Computed values

| crystal | space group | case | functional | remark | result |
|---|---|---|---|---|---|
| 600 °C-grown GaAs + 32% AlAs alloy (anion share 0.5, Be dopant at 10^18.85 atoms/cm³) | - | - | VASP (PBEsol) | an upper limit | log10 of the number of compensating elementary charges per cm³ 12 |
| orthorhombic ThNi | Cmcm | - | GGA-PBE | - | net spin moment 0.00 μB/atom |
| tetragonal YCoC(101) surface | P4$_{2}$/mmc | - | PET-MAD (on structures that it relaxed, not DFT) | - | dissociative adsorption barrier of gas-phase NH$_{3}$ (MLIP, on MLIP-relaxed structures) 0.00 eV; NH$_{3}$ dissociation barrier from the adsorbed state, with energies and relaxed structures from a machine-learned interatomic potential 0.66 eV |
| tetragonal Hf$_{3}$Rh$_{4}$Cd$_{2}$(001) surface | I4/mmm | - | r2SCAN+rVV10 | - | specific surface energy 1.01 J m-2 |
| spinel CuRh2S4 | Fd-3m | (100) surface | r2SCAN meta-GGA | - | r2SCAN molecular adsorption energy of H$_{2}$ -0.25 eV |
| CoSi2 on Si, type A, 2/3 B in plane 2, doped to 2 × 10²⁰ cm⁻³ | - | - | GGA-PBEsol | - | work per unit area to separate the interface into two free surfaces 3.05 J m-2; depth of the Fermi level in the slab's own bands 0.00 eV |
| Ag11As | C2/m | - | GGA-PBEsol | - | bulk modulus 116 GPa |
| tetragonal BaThSc$_{2}$Si$_{2}$ | P4/nmm | - | r2SCAN meta-GGA | - | density 5.30 g cm⁻³; cohesive energy 4.79 eV atom⁻¹; total DOS at the Fermi energy 0.501 per eV per atom |
| NbReSe4 | Pmn21 | - | optB86b-vdW | - | exfoliation energy normalised by in-plane area 23.8 meV/Å^2 |
| LiZn2AlTe4 | Pnma | - | r2SCAN+rVV10 | - | density 4.81 g cm⁻³; cohesive energy 2.99 eV atom⁻¹ |
| orthorhombic RuIr | Pmma | - | r2SCAN meta-GGA | - | computed band gap 0.00 eV |
| Ho5Ir3 | P63/mcm | (10-10) surface | r2SCAN meta-GGA | - | specific surface energy 1.30 J m-2 |
| Cs2YbI4 | I4/mmm | (211) surface | r2SCAN+rVV10 | perhaps lowered by a distortion | specific surface energy 0.23 J m-2 |
| CuNb2PS2 | P63mc | - | r2SCAN meta-GGA | - | ΔE$_{f}$ -1.01 eV atom⁻¹ |
| tetragonal ScIr$_{4}$In$_{4}$ | I-4m2 | - | r2SCAN meta-GGA | - | net spin moment 0.00 μB/atom |
| germanium containing 10^19.3 gallium atoms per cm³ and grown at 900 °C | - | - | VASP (PBEsol with hybrid band edges) | in holes, at the solubility limit | log10 doping limit (cm⁻³) 20.67 |